Computed values

Compound  Symmetry  Case  Functional  Remark  Surface energy [J m-2]  measured
Co3Si(310) slab  I-4, #82  -  r2SCAN  -  2.15  -
willemite-II trisilicon tetranitride(110) slab  I-43d, #220  -  r2SCAN  -  2.78  Si3N4 (phase not stated): mean surface energy = 1.8 J/m² (clean powder surface)
NFO(130) slab  Imma, #74  -  r²SCAN+U  may be polar  1.49  -
ScPtGa  Pnma  (101) surface  r2SCAN  -  1.40  -
La2Ni17(01-12) slab  R-3m, #166  -  r2SCAN  -  1.99  -
MgTi3V9O16(10-11) slab  R-3m, #166  -  r²SCAN+U  may be polar  1.71  -
RuGe2  C2/m  (111) surface  r2SCAN  -  1.35  -
BeCN2(100) slab  I-4m2, #119  -  r2SCAN  -  0.51  -
KTlHg2Te4  I-42m  (111) surface  r²SCAN+rVV10  perhaps lowered by a distortion  0.18  -
Mn3NiSi(221) slab  P213, #198  -  r2SCAN  -  1.82  -
α-PbO2-type zinc difluoride(011) slab  -  -  r²SCAN+rVV10  -  0.86  -
Al2W3N6(11-20) slab  P6322, #182  -  r2SCAN  -  2.86  -
NbMn2(103) slab  I4/mmm, #139  -  r²SCAN+rVV10  -  2.22  -
VRh2(031) slab  Immm, #71  -  r2SCAN  -  1.76  -
Rb2W2O3(O2)4·3H2O(010) slab  P-1, #2  -  r2SCAN  -  0.23  -
Y2CrNiSi4(011) slab  Pmmn, #59  -  r2SCAN  -  1.48  -